BaAl2O7B2 (R32), vacant Ba site | r2SCAN with HSE06 band edges (remark: further charges may be stable) | unpaired-spin count for q = -1 1 | unpaired-spin count for q = -2 0.00
perovskite MgKF3, Mg self-interstitial | r2SCAN with HSE06 band edges (remark: further charges may be stable) | unpaired-spin count for q = +2 0.00 | unpaired-spin count for q = +1 1 | unpaired-spin count for q = 0 0.00
tetragonal MoBaO4, vacant Mo site | r2SCAN with HSE06 band edges | unpaired-spin count for q = -4 0.00 | unpaired-spin count for q = -6 0.00
rubidium sodium zinc phosphide (RbNaZn2P2) (P-3m1), vacant Zn site | r2SCAN with HSE06 band edges | unpaired-spin count for q = -1 1 | unpaired-spin count for q = -2 0.00
lutetium niobium oxide (LuNbO4) (P2/c), Lu-site Zr | r2SCAN with HSE06 band edges (remark: further charges may be stable) | unpaired-spin count for q = +1 0.00 | unpaired-spin count for q = 0 1
sulvanite-type NbCu3S4, S-site N | r2SCAN with HSE06 band edges | unpaired-spin count for q = 0 1 | unpaired-spin count for q = -1 0.00
silver cadmium oxide (Ag2CdO4) (I4_1/a), O-site Cl | r2SCAN with HSE06 band edges (remark: further charges may be stable) | unpaired-spin count for q = +1 0.00 | unpaired-spin count for q = 0 1
BaSO4 (Pnma), interstitial O | r2SCAN with HSE06 band edges | unpaired-spin count for q = +2 0.00 | unpaired-spin count for q = +1 1 | unpaired-spin count for q = 0 0.00 | unpaired-spin count for q = -1 1 | unpaired-spin count for q = -2 0.00
Al2Ge2O7 (C2/c), Ge-site Ga | r2SCAN with HSE06 band edges | unpaired-spin count for q = +1 0.00 | unpaired-spin count for q = 0 1 | unpaired-spin count for q = -1 0.00
chalcopyrite AlInAs2, antisite As on the Al sublattice | r2SCAN+rVV10 with HSE06 band edges | unpaired-spin count for q = +2 0.00 | unpaired-spin count for q = +1 1 | unpaired-spin count for q = 0 0.00
1T-TiS2 (P-3m1), Ti-site Cr | r2SCAN+rVV10 with HSE06 band edges (remark: further charges may be stable) | unpaired-spin count for q = -1 3
strontium bismuth oxide (Sr2Bi2O7) (Imma), O self-interstitial | r2SCAN with HSE06 band edges | unpaired-spin count for q = +2 0.00 | unpaired-spin count for q = +1 1 | unpaired-spin count for q = 0 0.00